Q: What does DFT-LDA give for Ruddlesden-Popper Ca2HfO4 ((001) film at 0% biaxial strain, space group Pbca, the ideal Ruddlesden-Popper cell's axes a ≤ b, single domain at 0 K and fixed strain) (remark: not checked against measurements)?
A: The large-signal ε<sub>r</sub> (E ⊥ film plane, ±1 MV/cm) is 14.1, the electric-field-induced polarisation normal to the film plane at 1 MV/cm is 1.16 μC cm⁻² and the out-of-plane energy storage density at 1 MV/cm is 0.58 J/cm³.

Q: What does HISS give for O vacancy with added S near the amorphous Al<sub>2</sub>O<sub>3</sub>/amorphous InGaZnO<sub>4</sub> interface (6.4 Å into the a-InGaZnO<sub>4</sub> from interface 1) (remark: one site in one model; one charge is only metastable; the glass itself may hold the carrier; its depth differs with its charge; the same calculation in HSE06 missed its lab check)?
A: The E<sub>t</sub> − E<sub>v</sub> (+2/+1), a-InGaZnO<sub>4</sub> is 3.76 eV.

Task: estimate the LC-ωPBE-D3(BJ)/SMD//B3LYP-D4 with no outer waters result for the substitution step from [MoO<sub>2</sub>(OH)<sub>2</sub>(H<sub>2</sub>O)] + C<sub>3</sub>H<sub>4</sub>O<sub>4</sub> to [MoO<sub>2</sub>(C<sub>3</sub>H<sub>3</sub>O<sub>4</sub>)(OH)(H<sub>2</sub>O)] + H<sub>2</sub>O in water (ligand, in any protonation state: malonate) (remark: not checked against measurements, and ωB97M-V/SMD's mean absolute error on binding constants is 8.1 log units).
Answer: decadic logarithm of K<sub>eq</sub> at 25 °C 0.0

Q: What does r2SCAN-D4/SMD//B3LYP-D4 with no outer waters give for the aqueous conversion of [Zr(C2H2O3)(OH)2(H2O)3] (distorted pentagonal bipyramidal, singlet, ligand bound by 1 alcohol O and 1 carboxyl O) to [Zr(C2H3O3)(OH)3(H2O)] (octahedral, singlet, ligand bound by 1 alcohol OH and 1 carboxyl O, protonated at coordinated alcohol O) (balanced by liquid water; ligand, in any protonation state: glycolate) (remark: not checked against measurements)?
A: The standard Gibbs energy change at 25 °C is -7.9 kJ/mol.

Task: estimate the LAK on r2SCAN geometries result for an O vacancy holding one H (charge 0; as H on metal; the missing O was bonded to 1 In and 2 Ga; nearest metals In at 1.9 Å, Zn at 2.0 Å, In at 2.4 Å, In at 2.5 Å and Ga at 3.4 Å) in amorphous InGaZnO_x (In/Ga/Zn molar ratio 4/1/1) (remark: not checked against measurements; a learned potential made the glass; the structure isn't a minimum in HSE06; this form is never the stable one in HSE06).
Answer: rms width of the whole ESR spectrum from In, Ga and H hyperfine coupling 367.3 mT, standard deviation σ of the entire In, Ga and H hyperfine pattern in ESR after removing the nucleus with the largest contribution 8.6 mT and spin delocalization (participation ratio, fraction of the ~170-atom cell) 0.041

Task: estimate the DD-PBE0 on HSE06 geometries result for Fe at an interstitial site (Fe<sub>i</sub>) in α-gallium nitride (charge +3, spin 5/2, about C3v symmetry, nucleus: Ga with 4 N at 1.93 to 1.99 Å, 3.87 Å from the atom with the most spin, mean of 3 alike).
Answer: C<sub>Q</sub>(⁶⁹Ga) 12.6 MHz and integrated spin magnetization in the atom's Voronoi volume 0.002 electrons

Task: estimate the PBE0-D3(BJ)//ωB97X-D3(BJ) result for the gas-phase dissociative ionization e⁻ + CuCp(OH) → CuCp + OH⁺ + 2 e⁻ (remark: not checked against measurements; the double hybrid and the other functionals disagree).
Answer: thermochemical onset at 0 K 15.93 eV

Q: What does optB88-vdW//rev-vdW-DF2 give for SiH<sub>3</sub> adsorbed on the (10-12) facet of TaSi<sub>2</sub> with Si as the terminating layer (remark: the same calculation in rev-vdW-DF2 missed its lab check)?
A: The formation energy w.r.t. SiH<sub>4</sub>(g) + H<sub>2</sub>(g) is -0.83 eV.

Task: estimate the HSE06 on r2SCAN+rVV10 geometries result for Lu-substituted GaN in the zinc blende structure, with a Lu cation site fraction of 16.7% (fully relaxed Ga<sub>40</sub>Lu<sub>8</sub>N<sub>48</sub> supercell, one special quasi-random structure) (remark: this method missed its lab check).
Answer: calculated bandgap (counting any defect levels) 3.20 eV

Q: What does r2SCAN + Boltzmann transport with a constant mean free path give for Sc<sub>3</sub>MgRu<sub>2</sub> [P4/mmm] (structure optimized with r2SCAN) (remark: this method missed its lab check)?
A: The apparent carrier concentration from the magnitude of the mean Hall coefficient at 295 K is 2.13 ×10²² cm⁻³ and the Hall mobility μ<sub>H</sub> at 295 K per nanometer of mean free path is 2.39 cm²/Vs.

Q: What does scalar-relativistic LDA give for an isolated pair of neutral V and Br atoms (lowest electronic state found, classical scattering by the repulsive part of the potential, by centre-of-mass energy) (remark: not checked against measurements)?
A: The σ<sub>MT</sub>(E = 100 eV) is 3.89 Å², the σ<sub>MT</sub>(E = 300 eV) is 2.39 Å², the σ<sub>MT</sub>(E = 1000 eV) is 1.22 Å² and the σ<sub>MT</sub>(E = 3000 eV) is 0.601 Å².

Q: What does rev-vdW-DF2 give for MoO(CH<sub>3</sub>) adsorbed on the Mo (110) facet (remark: this method missed its lab check)?
A: The energy of formation from Mo(s), CH<sub>4</sub>(g), H<sub>2</sub>O(g) and H<sub>2</sub>(g) is -0.52 eV.

Q: What does ωB97M-V//ωB97X-D3(BJ) give for SbH<sub>2</sub>(NCO)⁻(g) → SbH<sub>2</sub>⁻(g) + NCO(g) (remark: not checked against measurements)?
A: The fragmentation energy at 0 K is 2.67 eV.

Task: estimate the r2SCAN meta-GGA result for a free-standing 0.23 nm thick (10-10) film of Ru [P63/mmc] (2 atomic layers, both faces Ru-terminated and cut 0.78 Å above the next layer) (remark: not checked against measurements; the relaxation wasn't fully converged; magnetic here, unlike the bulk, perhaps spuriously).
Answer: excess energy with respect to bulk at 0 K 2.133 eV per atom and excess energy per unit nominal surface area at 0 K 2.96 J/m²

Task: estimate the PBE0-D3(BJ) result for gaseous SiBr3CH3.
Answer: C-H bond length 1.09 Å, Si-C bond length 1.84 Å and Si-Br bond length 2.21 Å

Q: What does HSE06 hybrid DFT give for a regular Ge-Ge bond near the interface of nitrided GeO2 on Ge(001) (1.1 Å into the Ge from interface 2, total charge +1, reaction: Ge-H-Ge → Ge-Ge + H on a nearby anion) (remark: one path at one site in one model; not checked against measurements)?
A: The E<sub>TS</sub> − E<sub>IS</sub> is 1.77 eV.